Simulation summary

crystal	space group	method	Mg root mean square displacement (1D RMSD) at 298 K [Å]	Mn root mean square displacement (1D RMSD) at 298 K [Å]	In root mean square displacement (1D RMSD) at 298 K [Å]	O root mean square displacement (1D RMSD) at 298 K [Å]
MgMnInO4	P4122	r²SCAN+U	0.074	0.064	0.068	0.075